DFT results

ZrO2:Pb (6.25 cat%) in the monoclinic P21/c phase with compensating V_O on 3.12% of sites, fully relaxed, single Zr30Pb2O62 SQS
functional: DFT (LDA)
remark: not checked against measurements
⟨ε_∞⟩: 5.46

t-phase HfO2 (P42/nmc) with 3.12% Ba (cation-site basis) and 1.56% compensating O vacancies (O-site basis), film constrained in plane to the (111) net of the polar phase, biaxially strained by -3%, own lowest-energy orientation, alloy modeled by one Hf31BaO63 SQS
functional: DFT-PBEsol
remark: not checked against measurements; the tetragonal cell is distorted, and is tetragonal only on average
⟨ε_∞⟩: 5.11

m-phase Hf0.5Zr0.5O2 (P21/c) containing lutetium at 12.5% and tantalum at 12.5% of all cations, fully relaxed, single Hf12Zr12Lu4Ta4O64 SQS
functional: DFT-PBEsol
remark: not checked against measurements
⟨ε_∞⟩: 5.17

polar orthorhombic (Pca21) HfO2 with V on 12.5% of the cation sites and compensating vacancies on 3.12% of the cation sites, stress-free, one quasi-random Hf27V4O64 cell
functional: DFT-HSE06
remark: not checked against measurements
⟨ε_∞⟩: 4.54

t-phase HfO2 (P42/nmc) with 6.25% Sc (cation-site basis) and 1.56% compensating O vacancies (O-site basis), film constrained in plane to the (111) net of the polar phase, biaxially strained by +3%, own lowest-energy orientation, alloy modeled by one Hf30Sc2O63 SQS
functional: DFT (LDA)
remark: not checked against measurements; the tetragonal cell is distorted, and is tetragonal only on average
⟨ε_∞⟩: 5.06

polar orthorhombic (Pca21) ZrO2 with Ge on 12.5% of the cation sites, with the dopants filling adjacent cation planes in turn, normal to the polar phase's a axis, stress-free, Zr28Ge4O64 cell
functional: DFT (LDA)
remark: not checked against measurements
⟨ε_∞⟩: 5.43

HfO2 in the polar orthorhombic Pca2_1 structure with Al replacing 6.25% and Ce replacing 3.12% of the cations, charge-balanced by vacancies on 1.56% of the O sites, fully relaxed, single Hf29Al2CeO63 SQS
functional: DFT-PBEsol
remark: not checked against measurements
⟨ε_∞⟩: 5.15

P42/nmc La:ZrO2 (12.5% La on the cation sublattice, 3.12% compensating V_O on the O sublattice, dopants filling adjacent (010) cation planes in sequence, indexed in the polar-phase cell), unstrained Zr28La4O62 supercell
functional: DFT-HSE06
remark: not checked against measurements; the tetragonal cell is distorted, and is tetragonal only on average
⟨ε_∞⟩: 4.62

polar orthorhombic (Pca21) Hf0.5Zr0.5O2 with Ce on 6.25% of the cation sites, stress-free, one quasi-random Hf15Zr15Ce2O64 cell
functional: DFT-r2SCAN
remark: not checked against measurements
⟨ε_∞⟩: 5.01

tetragonal HfO2 (P42/nmc) whose cation sites are 3.12% Gd and 3.12% Sc and whose O sites are 1.56% vacant for charge compensation, fully relaxed, single Hf30GdScO63 SQS
functional: DFT-r2SCAN
remark: not checked against measurements; the tetragonal cell is distorted, and is tetragonal only on average
⟨ε_∞⟩: 4.64

HfO2:Ba (6.25 cat%) in the monoclinic P21/c phase with compensating V_O on 3.12% of sites, fully relaxed, single Hf30Ba2O62 SQS
functional: r2SCAN+rVV10
remark: not checked against measurements
⟨ε_∞⟩: 4.51

polar orthorhombic (Pca21) HfO2 with Gd on 6.25% of the cation sites, Ti on 3.12% of the cation sites and compensating vacancies on 1.56% of the O sites, stress-free, one quasi-random Hf29Gd2TiO63 cell
functional: DFT (LDA)
remark: not checked against measurements
⟨ε_∞⟩: 5.16

t-phase ZrO2 (P42/nmc) with 9.38% Zn (cation-site basis) and 4.69% compensating O vacancies (O-site basis), fully relaxed, single Zr29Zn3O61 SQS
functional: DFT-PBEsol
remark: not checked against measurements; the tetragonal cell is distorted, and is tetragonal only on average
⟨ε_∞⟩: 5.38

Pca2_1 ZrO2:Ce (12.5% of cation sites) with the dopants placed in successive adjacent cation planes perpendicular to the polar phase's c axis, unstrained Zr28Ce4O64 supercell
functional: DFT-r2SCAN
remark: not checked against measurements
⟨ε_∞⟩: 5.28

tetragonal (P42/nmc) HfO2, clamped to the polar phase's (001) plane at -1% biaxial strain, in its own lowest orientation
functional: DFT (LDA)
remark: not checked against measurements
⟨ε_∞⟩: 5.22

tetragonal (P42/nmc) ZrO2 with Sr on 6.25% of the cation sites and Mo on 6.25% of the cation sites, stress-free, one quasi-random Zr28Sr2Mo2O64 cell
functional: DFT (LDA)
remark: not checked against measurements
⟨ε_∞⟩: 5.63